| compound | symmetry | system | functional | remark | result |
|---|---|---|---|---|---|
| elementary step *Al(CH$_3$)$_2$ + *RhCl(CO)$_2$ → *Al(CH$_3$)$_2$Cl + *Rh(CO)$_2$ on the Rh(211) surface | - | - | harmonic transition-state theory on RPBE//rev-vdW-DF2 | the barrier may be far too high, as the path may not begin at the reactant's lowest pose; only an estimate, as no saddle converged; further bonds break past the saddle | log₁₀(k$_1$/s⁻¹), forward step, per site with θ = 1 for each adsorbed reactant, T = 200 °C 0.5; log₁₀(k$_1$/s⁻¹), forward step, per site with θ = 1 for each adsorbed reactant, T = 300 °C 2.8; log₁₀(k$_1$/s⁻¹), forward step, per site with θ = 1 for each adsorbed reactant, T = 400 °C 4.5; log10 of the reverse reaction rate per site in s⁻¹ at unit coverages and 300 °C -1.8 |
| P21/c ZrO$_2$ with 3.12% of the cations replaced by Ge | - | stress-free, one quasi-random Zr31GeO64 cell | DFT-r2SCAN | - | average low-frequency dielectric constant at constant strain 20.1; minimum principal value of the static relative permittivity tensor at fixed strain 16.9; intermediate principal value of the clamped static dielectric tensor 20.7; largest principal static dielectric constant at fixed strain 22.8 |
| polar o-ZrO$_2$ with 6.25% of the cations replaced by Tb and 1.56% of the O sites left vacant as compensation | - | stress-free, one quasi-random Zr30Tb2O63 cell | DFT-HSE06 | not checked against measurements; 4f levels left out | computed band gap (counting any defect levels) 5.11 eV |
| Sc-doped layered hexagonal GaN (33.3% of cation sites, layers held flat) | - | clamped to the wurtzite phase's (0001) plane at -2% biaxial strain, one quasi-random Ga32Sc16N48 cell | r2SCAN+rVV10 | - | V/N$_{cation}$ 22.83 Å3; c/a ratio 1.560; mean of the two in-plane normal stresses (positive in tension) -30.5 GPa |
| amorphous 1:3:6 indium-gallium-zinc oxide | - | In atom (bonded to 5 O and 1 H; to 6 O without the defect; 2.05 Å from the defect) at an O vacancy holding one H (charge +1; as H on metal; the missing O was bonded to 2 In, 1 Ga and 1 Zn; nearest metals In at 1.8 Å, Zn at 2.2 Å, Ga at 2.2 Å, In at 2.5 Å and Zn at 3.4 Å) | DFT-r2SCAN | not checked against measurements; a learned potential made the glass; includes a lasting rearrangement of the glass; without the cell's charged background, about 0.2 eV higher per unit of positive charge; with the core hole its sign may differ | initial-state In 1s core-level binding energy shift relative to the In average in the defect-free film -0.19 eV; defect-induced initial-state shift in the In 1s binding energy of the same atom 0.13 eV |
| clean (110) facet of W | - | reaction [CHO2]* + HfCl4 → Cl* + [CHO2]HfCl3* at a full inhibitor layer of HCOOH (bound by HCOOH → CHO2* + ½ H2; 7.4 per nm²), 1.48 nm² cell | rev-vdW-DF2//r2SCAN+rVV10 | not checked against measurements | energy change of reaction from isolated reactants to adsorbed products 0.51 eV |
| an extra Be atom in amorphous Al2O3 | - | charge +2, mean over cells | HSE06 on r2SCAN geometries | not checked against measurements; a learned potential made the glass | effective migration barrier over 10 Å, measured from the lowest site 2.55 eV |
| aqueous-phase complexation reaction WO$_2$(OH)$_2$(H$_2$O)$_2$ + C$_2$H$_5$NO$_2$ ⇌ WO$_2$(C$_2$H$_4$NO$_2$)(OH)(H$_2$O) + 2 H$_2$O | - | ligand, in any protonation state: glycinate | ωB97M-V/C-PCM//B3LYP-D4 with no outer waters | not checked against measurements, and ωB97M-V/SMD's mean absolute error on binding constants is 8.1 log units | log K at 25 °C 7.2 |
| beta-SiC | - | oxygen-vacancy pair (OC–VSi), 3C polytype, charge 0, spin 1, about C3v symmetry, nucleus: C with 4 Si at 1.88 to 1.91 Å, 2.98 Å from the atom with the most spin, mean of 3 alike | DFT-HSE06 | - | isotropic ¹³C hyperfine coupling constant 5.49 MHz; axial component b of the carbon-13 hyperfine tensor (A∥ = a + 2b) 1.39 MHz; Voronoi spin population of the atom 0.024 electrons; s contribution to the site's PAW-sphere spin magnetisation 0.002 electrons; integrated p spin density inside the atomic PAW sphere 0.013 electrons |
| bare TiN(100) | - | reaction MoO2Cl2 → MoO2Cl2* (between the inhibitors) at a full inhibitor layer of aniline (bound by aniline → C6H6N* + ½ H2; 4.5 per nm²), 1.78 nm² cell | rev-vdW-DF2//r2SCAN+rVV10 | not checked against measurements; the top may be a constrained point on the way into the layer | ΔE‡ relative to the separated reactants 0.95 eV |
| an O vacancy in amorphous In-Zn oxide (In:Zn = 1:3) | - | 153-atom sample no. 1 | HSE06 (relaxed in HSE06) + transition-state theory with r2SCAN prefactors | a learned potential made the glass; not checked against measurements | log10 of the defect diffusion coefficient in cm²/s for charge state +2 at 100 °C -13.2; log10 of the defect diffusion coefficient in cm²/s for charge state +2 at 200 °C -10.7; log10 of the defect diffusion coefficient in cm²/s for charge state +2 at 300 °C -9.2; log10 of the defect diffusion coefficient in cm²/s for charge state +2 at 400 °C -8.2 |
| diamond cubic Si | - | platinum interstitial (Pt$_{i}$), in its lowest form at each charge | DFT-HSE06 | - | relaxation volume for q = +1, E$_F$ at the VBM 14.8 Å3; relaxation volume of the defect with charge +1, electron chemical potential at the CBM 11.9 Å3; lower bound over defect orientations of the formation energy change per unit tensile biaxial strain in the (001) plane, charge +1, Fermi level at VBM -130 meV/%; largest (most positive) strain derivative of the formation energy among defect orientations, (001) biaxial tension, charge state +1, Fermi level at the valence band maximum -81 meV/%; rate of change of the formation energy with uniaxial-stress tensile strain along [110], q = +1, Fermi energy at the valence band edge, lowest value over orientations -69 meV/%; maximum strain derivative of the defect formation energy over orientations, uniaxial tension along [110], charge state +1, Fermi level at the VBM -21 meV/% |
| D019 WIr3 | P63/mmc | r2SCAN structure | r2SCAN + Boltzmann transport with a constant mean free path | not checked against measurements | three-axis-averaged transverse orbital Δρ/ρ(0) at Bℓ = 100 T nm (ℓ the mean free path) 0.87 %; three-axis-averaged transverse orbital Δρ/ρ(0) at Bℓ = 1000 T nm (ℓ the mean free path) 28 %; longitudinal orbital MR (three-axis average, field × mean free path = 100 T nm) 0.23 %; longitudinal orbital MR (three-axis average, field × mean free path = 1000 T nm) 5.5 % |
| N dangling bond (backed by two Si and one Ga) near the interface of Si$_3$N$_4$ on the polar faces of GaN | - | 1.1 Å into the amorphous Si3N4 from interface 1, the Ga face, (0001), of GaN against Si3N4, total charge 0, reaction: N-H + H′2 → N-H′ + HH′ | HISS | one path at one site in one model; not checked against measurements | activation energy of the forward reaction 3.10 eV; reverse barrier 3.10 eV; energy difference between final and initial states, E$_f$ − E$_i$ 0.00 eV |
| amorphous In-Zn-O with In:Zn = 1:2 | - | O atom (bonded to 1 In and 3 Zn; 3.26 Å from the defect) at an O vacancy holding two H (charge 0; as two H on metals; the missing O was bonded to 2 In and 2 Zn; nearest metals Zn at 1.9 Å, In at 2.1 Å, In at 2.2 Å, Zn at 3.0 Å and Zn at 3.3 Å) | DFT-r2SCAN | not checked against measurements; a learned potential made the glass; with the core hole its sign may differ | initial-state O 1s core-level binding energy shift relative to the O average in the defect-free film 0.14 eV; defect-induced initial-state shift in the O 1s binding energy of the same atom 0.04 eV |
| amorphous 5:1:6 indium-gallium-zinc oxide | - | In atom (neighbours O at 2.13, 2.14, 2.23, 2.23, 2.25 and 2.43 Å; nearest metal Zn at 3.29 Å; 3.11 Å from the defect) at interstitial H (charge 0; as H on metal; nearest metals Ga at 1.8 Å, Zn at 2.6 Å, Zn at 2.7 Å, Ga at 2.7 Å and In at 3.1 Å) | DFT-r2SCAN | a learned potential made the glass; this method's Ga and In couplings were 30 to 70% too small in two measured radicals; the isotropic part lacks core polarization; this form is never the stable one in HSE06 | isotropic ¹¹⁵In HFCC -47.4 MHz; ¹¹⁵In A-tensor principal value (smallest by absolute value) -46.0 MHz; ¹¹⁵In hyperfine coupling tensor principal component (intermediate in magnitude) -46.3 MHz; ¹¹⁵In A-tensor principal value (largest by absolute value) -49.9 MHz |